Simulation summary

Task: estimate the DFT (r2SCAN) result for Ba<sub>2</sub>GeLi<sub>4</sub>Si (Pmm2).
Answer: imaginary part of the interband dielectric function at 3 eV 13 and imaginary part of the interband dielectric function at 5 eV 4.2

Task: estimate the DFT (r2SCAN) result for CoFe<sub>4</sub> (R-3m).
Answer: imaginary part of the interband dielectric function at 3 eV 16 and imaginary part of the interband dielectric function at 5 eV 5.8